Calculated properties

bare (-111) surface of monoclinic HfO<sub>2</sub>, surface Hf atom (bonded to H and 6 O; 1.3 Å below the adsorbate-free surface's top heavy atom) beside reacted SiH3(NiPr2) (split into C6H16NSi (on O) and H (on Hf)), adsorbed at a surface density of 0.76 × 10¹⁴ per cm²
functional: r2SCAN ΔSCF on r2SCAN+rVV10 geometries
remark: its lab check passed, but had no case like this; other products may be lower; less sure for a transition metal in a compound
Hf 4f7/2 binding energy shift relative to the substrate peak: -0.27 eV
initial-state contribution to the Hf 4f7/2 core-level shift relative to the substrate peak: -0.27 eV
Hf 4f7/2 XPS shift due to final-state effects, measured from the substrate's own peak: 0.00 eV

AlN(0001) slab with a mixed top termination of 75% Al–NH<sub>2</sub> and 25% Al–NH<sub>3</sub>, Hf atom (bonded to 4 Cl, and to 3 N of the surface) of intact adsorbed HfCl4, adsorbed at a surface density of 1.00 × 10¹⁴ per cm²
functional: HSE06 ΔSCF on r2SCAN+rVV10 geometries
remark: not checked against measurements; the slab has an unscreened polarization field; less sure for a transition metal in a compound
Hf 4f7/2 core-level shift with respect to Hf bound to 4 Cl atoms in gaseous HfCl<sub>4</sub>: -3.90 eV

α-cristobalite SiO<sub>2</sub>(101) surface with 4.9 single silanol groups per nm², Hf atom (in C3H7Cl2HfO; bonded to O and 2 Cl, and to 2 O of the surface) of the adsorbed product of the step O-HfCl3* + iPrOH → O-HfCl2(OiPr)* + HCl (earlier: HfCl4 binds at O-H and loses Cl as HCl), adsorbed at a surface density of 0.61 × 10¹⁴ per cm²
functional: r2SCAN ΔSCF on r2SCAN+rVV10 geometries
remark: not checked against measurements; the product may have lower forms; less sure for a transition metal in a compound
Hf 4f7/2 core-level shift with respect to Hf bound to 4 Cl atoms in gaseous HfCl<sub>4</sub>: -1.57 eV
initial-state contribution to the hafnium 4f7/2 chemical shift from hafnium with 4 bonded chlorine neighbours in HfCl<sub>4</sub> vapour: -1.01 eV
core-hole screening part of the Hf 4f7/2 CLS relative to Hf coordinated to 4 Cl in an isolated HfCl<sub>4</sub> molecule: -0.56 eV

β-Si3N4(0001) with 6.0 OH and 6.0 NH per nm², Hf atom (in C8H25HfN4; bonded to 4 N, and to O of the surface) of reacted Hf(NMe2)4 (turned into C8H25HfN4 (with H from the slab, on O)), coverage 0.67 per nm²
functional: HSE06 ΔSCF on r2SCAN+rVV10 geometries
remark: not checked against measurements; the surface is metastable, as it has a lower form; other products may be lower; less sure for a transition metal in a compound
Hf 4f7/2 binding energy shift relative to Hf bonded to 4 N in gas-phase Hf(NMe2)4: 0.48 eV